The band of the O-H stretch of hydrogen-bonded OH bonded to two Hf (one mode per cell) at the reacting site before the step O-H* + AlMe3 → O-AlMe2* + CH4 on hydroxylated (-111)-oriented monoclinic HfO2 surface with 2.3 × 10¹⁴ terminal and 2.3 × 10¹⁴ bridging OH per cm² (1.3 nm² cell) was studied in GGA-PBEsol (remark: not checked against measurements), where its infrared band strength per cell for out-of-plane polarisation equals 47 km/mol.
Substitutional nitrogen on the carbon site neighboring substitutional nitrogen on the carbon site in 4H-SiC (in its lowest form at each charge) was studied in HSE (remark: the pair may not be bound; not checked against measurements), where its Fermi level above EV at which the stable charge state changes between +2 and +1, for a hydrostatic volume change of -1.5% equals 2.810 eV, its thermodynamic transition level ε(+2/+1) relative to the valence band maximum under -2% biaxial strain in the (001) plane equals 2.757 eV and its (+2/+1) charge transition level above the VBM at -1% strain under uniaxial stress along [100], most favorable defect orientation equals 2.706 eV.
Within HSE06 ΔSCF on r²SCAN geometries, a hydroxyl's O at interstitial H (charge -1; with two electrons trapped on metals) in amorphous In-Ga-Zn oxide (In:Ga:Zn = 1:2:1) (remark: a learned potential made the glass; without the cell's charged background, about 0.2 eV higher per unit of positive charge; some sites may ionize in a larger cell; most sites include a lasting rearrangement of the glass; most sites are probably less stable than at charge +1) is found to have an avg. ΔBE(O 1s) (33 sites, vs. mean O BE of the defect-free film) of 1.01 eV, an O 1s core-level binding energy shift relative to the O average in the defect-free film (minimum over 33 sites) of -0.14 eV, a maximum ΔEB(O 1s) over 33 sites, referenced to the mean for O in the defect-free film of 2.15 eV, an O 1s core-level shift (CLS) averaged over the 4 sites with 2 Ga as bonded neighbours and referenced to the mean O binding energy in the defect-free film of 1.62 eV, an average O 1s binding energy of the 5 sites bonded to 1 Ga and 1 Zn minus the average for O in the defect-free film of 0.96 eV and an average O 1s binding energy of the 5 sites bonded to 2 In and 1 Ga minus the average for O in the defect-free film of 1.20 eV.
Within HISS, Ba on Zr's site in monoclinic ZrO2 (P21/c) (net spin 1 μB at charge -1 and 0 μB at charge -2) (remark: one charge is never the lowest (negative U); such values missed their lab check) is found to have a 0 K emission peak width (FWHM) for capture of a CBM electron by the -1 charge state of 0.62 eV.